Simulation summary

When Mn3Co2Al3 (P-6m2) (on the lattice of Mn3Ir2Al3) is calculated with PBE, the electronic density of states near the Fermi level (within about 0.2 eV) is 0.455 states/eV per atom, the spin polarization around the Fermi energy is 36.14 % and the largest on-site spin moment is 3.423 Bohr magnetons.
We ran LAK on Au1 Br2 Na1 (R-3m) (remark: doubtful: it includes the strain energy of another functional's geometry) and found that its formation energy from the elements is -0.98 eV per atom.
When Fe3Co2Mn (P4/mmm) (-2% biaxial strain in the (001) plane) is calculated with PET-OMat-S (machine-learned potential), the mean atomic volume is 11.2 Å³/atom.
Measurements on KI (Fm-3m) at ambient pressure find an electronic permittivity of 2.6 (square of refractive index). When potassium iodide (P63/mmc) (at p = 3 GPa) is calculated with PBE, the wavenumber of the lowest-lying optical phonon at the Brillouin zone centre (negative if imaginary) is 63.10 1/cm and the average ε_∞ is 3.093.
When Cu1 Mg3 O4 (P2/m) is calculated with HSE06, the net magnetic moment μ is 0.12 μB per atom.
We ran r²SCAN on W7Re (P-4m2) and found that its formation energy from the elements is 0.11 eV per atom.
When Mg4 Nb1 O8 Y1 (I-4) is calculated with SevenNet-l3i5 (machine-learned potential), the elastic tensor component C44 is 33.61 GPa, the Poisson's ratio (Voigt–Reuss–Hill average) is 0.351, the polycrystalline longitudinal elastic wave velocity v_l is 5.952 km/s, the polycrystalline transverse sound velocity is 2.853 km/s and the Debye temperature from elastic constants is 389.9 K.
We ran PET-MAD-S 1.6 (machine-learned potential) on ordered W0.75Mo0.25S0.25Se1.75 (P3m1) (remark: doubtful: it includes the strain energy of another functional's geometry) and found that its formation energy from the elements is -0.67 eV per atom.
When KNaNiF4 (Fmm2) (-2% biaxial strain in the (110) plane) is calculated with PBE, the net magnetic moment μ is 0.00 μB per atom.
When ZrNb2N3 (Immm) (+1% biaxial strain in the (001) plane) is calculated with r²SCAN, the cell parameter a is 3.183 Å, the lattice parameter b is 4.484 Å, the lattice parameter c is 9.534 Å, the ρ is 7.786 g cm⁻³, the mean nearest-neighbour distance is 2.212 Å and the shortest Zr–X distance (X in the first shell) is 2.215 Å.
When Al1 Mn2 Nb1 (Fm-3m) is calculated with AM05, the electronic density of states near the Fermi level (within about 0.2 eV) is 0.778 states/eV per atom, the mean Fermi velocity ⟨v_F⟩ is 2.330 10⁵ m/s, the spin polarization around the Fermi energy is -90.58 % and the largest on-site spin moment is 1.123 Bohr magnetons.
We ran GW (G0W0 from PBE) on Al1 Ga1 In1 P3 (Cm) (+1.5% biaxial strain parallel to (100)) and found that its calculated band-gap energy is 1.99 eV.
When a sheet of ZrPtS4 (-2% uniaxial strain in its plane, at right angles to a shortest lattice vector) is calculated with PBEsol, the cell parameter a is 3.596 Å, the lattice parameter b is 5.700 Å, the mean nearest-neighbour distance is 2.434 Å, the geometric thickness (center to center of the outermost atoms) is 3.036 Å, the shortest Zr–X distance (X in the first shell) is 2.541 Å and the longest Zr bond length in the first coordination shell is 2.543 Å.
When Cd1 O4 Sn1 Zn1 (Pmma) (-0.8% biaxial strain parallel to (001)) is calculated with PBE, the strain energy per atom is 1.047 meV/atom and the half-trace of the in-plane stress tensor (compression negative) is -1.433 GPa.
We ran PBE on ordered Sn0.75Si0.25 (P3m1) (-3% equibiaxial strain in (0001), other strain components zero) and found that its mean nearest-neighbour distance is 2.662 Å, its shortest Si–X distance (X in the first shell) is 2.599 Å and its longest Si bond length in the first coordination shell is 2.638 Å.
When C11b NbSi2 (I4/mmm) is calculated with LDA, the electronic density of states near the Fermi level (within about 0.2 eV) is 0.319 states/eV per atom and the mean Fermi velocity ⟨v_F⟩ is 6.634 10⁵ m/s.
We ran PW91+U on Ca1 Cd1 O2 (P4/mmm) and found that its mean atomic volume is 14.9 Å³/atom.
We ran PBE on Cu1 F1 Ge1 P1 (P4/mmm) and found that its ρ is 5.044 g cm⁻³, its mean nearest-neighbour distance is 2.232 Å, its cell parameter a is 3.705 Å, its lattice parameter c is 4.463 Å and its mean distance d_avg of the 2 nearest atoms from the Ge site is 2.232 Å.
When C2 N4 O1 Y2 (C2/c) (+0.5% biaxial strain parallel to (001)) is calculated with HSE06@PBE, the calculated minimum direct band gap is 4.976 eV.
When ordered In0.4Ga0.4Al0.2N (R-3m) is calculated with MACE-MPA-0 (machine-learned potential), the formation energy from the elements is -0.09 eV per atom.
We ran PBE0@PBE on Al2 Hf1 O6 Sr1 (P4/mmm) and found that its calculated band-gap energy is 4.60 eV.
When ordered InP0.5As0.25Sb0.25 (R3m) is calculated with PBE, the wavenumber of the lowest-lying optical phonon at the Brillouin zone centre (negative if imaginary) is 30.56 1/cm.
When CuTlO2 (R-3m) is calculated with AM05, the mean Fermi velocity ⟨v_F⟩ is 1.828 10⁵ m/s.
We ran PBEsol on Mn3 Ni2 Si1 (Fd-3m) (+0.5% biaxial strain parallel to (001)) and found that its electronic density of states near the Fermi level (within about 0.4 eV) is 0.748 states/eV per atom, its spin polarization around the Fermi energy is -23.91 %, its largest on-site spin moment is 3.237 Bohr magnetons, its strain energy per atom is 0.485 meV/atom and its half-trace of the in-plane stress tensor (compression negative) is 1.469 GPa.